* triclinic C24H26N4O14Zn [P-1]: r²SCAN+rVV10 shifted to the HSE06 gap index of refraction at 589 nm along a principal axis tilted 15° from b 1.53, RI at 589 nm (vibration direction 25° from a) 1.91, principal refractive index at 589 nm (axis inclined 21° to c) 2.07
* triclinic BaGeO3 (barium metagermanate) [P-1]: r²SCAN shifted to the HSE06 gap RI at 589 nm (vibration direction 50° from a) 1.71, index of refraction at 589 nm along a principal axis tilted 38° from b 1.72, principal refractive index at 589 nm (axis inclined 35° to c) 1.74
* monoclinic PtLiRb3O4 [C2/c]: r²SCAN shifted to the HSE06 gap index of refraction along b at a wavelength of 589 nm 1.90, principal refractive index at 589 nm (axis inclined 11° to c) 2.01, RI at 589 nm (vibration direction 26° from a) 2.45
* monoclinic CmPN2 [C2/c]: r²SCAN shifted to the HSE06 gap RI at 589 nm (vibration direction 56° from a) 2.45, index of refraction along b at a wavelength of 589 nm 2.70, principal refractive index at 589 nm (axis inclined 29° to c) 2.99
* monoclinic CuNaF5 [C2/c]: r²SCAN shifted to the HSE06 gap refractive index at 589 nm normal to the bc plane 1.96, index of refraction along b at a wavelength of 589 nm 2.02, nc(589 nm) 3.85
* orthorhombic MnY3O6 [Cmc21]: r²SCAN+U shifted to the HSE06 gap index of refraction along a at a wavelength of 589 nm 2.00, index of refraction along b at a wavelength of 589 nm 2.08, nc(589 nm) 2.14
* tetragonal Y2Sr3O6 [I4/mmm]: r²SCAN shifted to the HSE06 gap ordinary refractive index at 589 nm 1.87, nc(589 nm) 1.94
* YVO3 [C2/c]: r²SCAN+U shifted to the HSE06 gap RI at 589 nm (vibration direction 29° from a) 2.16, index of refraction at 589 nm along a principal axis tilted 27° from b 2.23, principal refractive index at 589 nm (axis inclined 56° to c) 2.26